Computed values

At the GGA-PBEsol level, Sb substituting for P (site 3 of 4) in Au3SnP7 in P21/m (1 in 28) shows an electronic density of states near the Fermi level (within about 0.4 eV) of 0.086 states/eV per atom. At the r2SCAN meta-GGA level, Ti₅N in C2/c shows an electronic density of states near the Fermi level (within about 0.4 eV) of 0.820 states/eV per atom.